First-principles data

Calculations on MnCrP₂O₈ (P2₁/m) with r2SCAN+U and HSE06 yield a static dielectric constant of 7.9.
Calculations on MnTlF₄ (C2/c) with r2SCAN+U and HSE06 yield a static dielectric constant of 14.0.
With r2SCAN+U and HSE06, we obtain for MoAlO₄ (Cmmm) a static dielectric constant of 38.3.
Calculations on ZrY₂O₅ (Pnma) with r2SCAN yield a static dielectric constant of 20.3.
With r2SCAN and r2SCAN+rVV10, we obtain for SnBa₂Sb₂ (Cmc2₁) a static dielectric constant of 20.0.
With r2SCAN+rVV10 and PBEsol+U, we obtain for Mn3Sb4(N2H4)2(OH)2S8 (P-1) a static dielectric constant of 14.3.
With r2SCAN, we obtain for CuY₃O₆ (P1̄) a static dielectric constant of 16.0.
Calculations on ZrP₂S₇ (Fddd) with r2SCAN and r2SCAN+rVV10 yield a static dielectric constant of 7.6.